According to r2SCAN, Ni₃Ge (space group P6₃/mmc) has a bulk elastic modulus of 215 GPa. According to r2SCAN, Ti₈CN₂ (space group C2/m) has a bulk elastic modulus of 167 GPa. At the r2SCAN level, RbZnP (space group P6₃/mmc) shows a bulk elastic modulus of 40 GPa. According to r2SCAN+U, ZnNiAl₄O₈ (space group F-43m) has a bulk elastic modulus of 212 GPa. According to r2SCAN, LiSr2Ge3 (space group Fmmm) has a bulk elastic modulus of 44 GPa. According to r2SCAN, Co₆Sn₂B (space group Fm-3m) has a bulk elastic modulus of 166 GPa. According to r2SCAN+rVV10, InSbTe (space group Pnma) has a bulk elastic modulus of 25 GPa. At the r2SCAN level, SrYCuS3 (space group Pnma) shows a bulk elastic modulus of 59 GPa. According to r2SCAN+U+rVV10, CrV(P₂O₇)₂ (space group P1) has a bulk elastic modulus of 70 GPa. According to r2SCAN+U, Lu2WO6 (space group P2/c) has a bulk elastic modulus of 180 GPa. According to r2SCAN+rVV10, antiperovskite Y₃TlC has a bulk elastic modulus of 85 GPa. At the r2SCAN level, Nb36CrSi23 (space group Pmm2) shows a bulk elastic modulus of 199 GPa. According to r2SCAN+rVV10, AgInGeS₄ (space group I-4) has a bulk elastic modulus of 39 GPa. At the r2SCAN level, Zr2HgIn3 (space group Cmmm) shows a bulk elastic modulus of 93 GPa. According to r2SCAN+rVV10, BiSbTe (space group Pnma) has a bulk elastic modulus of 28 GPa. At the r2SCAN level, MgZr₄N₅ (space group I4/m) shows a bulk elastic modulus of 243 GPa. At the r2SCAN+rVV10 level, CuGePSe (space group Pca2₁) shows a bulk elastic modulus of 81 GPa. According to r2SCAN, MoPt (space group Pmma) has a bulk elastic modulus of 296 GPa. According to r2SCAN, CaYPd₆ (space group P4/mmm) has a bulk elastic modulus of 120 GPa. At the r2SCAN+rVV10 level, Y₂P₄O₁₃ (space group C222₁) shows a bulk elastic modulus of 78 GPa. According to r2SCAN, Ni₂Rh₃ (space group C2/m) has a bulk elastic modulus of 225 GPa. According to r2SCAN, infinite-layer SrCuO2 (space group P4/mmm) has a bulk elastic modulus of 124 GPa. At the r2SCAN level, Ni₅Cu₄ (space group P-3m1) shows a bulk elastic modulus of 192 GPa. At the r2SCAN+U level, Li₁₂Fe₄SbO₃(HPO₄)₃(PO₄)₄(OH) (space group P1) shows a bulk elastic modulus of 72 GPa. According to r2SCAN, Ti₃Ta₂C₄ (space group P-3m1) has a bulk elastic modulus of 261 GPa. At the PBEsol level, NiAs-type TiSb (space group P63/mmc) shows a bulk elastic modulus of 100 GPa. At the r2SCAN level, La2CuSi2 (space group C2/m) shows a bulk elastic modulus of 58 GPa. At the r2SCAN level, Zn₈CrTi₇N₁₆ (space group P1) shows a bulk elastic modulus of 172 GPa. At the r2SCAN+rVV10 level, Zr5Ga2C3 (space group R-3m) shows a bulk elastic modulus of 150 GPa. According to r2SCAN+rVV10, Tl₂CdBr₈ (space group C2/m) has a bulk elastic modulus of 16 GPa. According to r2SCAN+rVV10, ZnMo8O10 (space group I41md) has a bulk elastic modulus of 239 GPa. At the r2SCAN level, W₇Mo₂₄Pt (space group Fm-3m) shows a bulk elastic modulus of 282 GPa.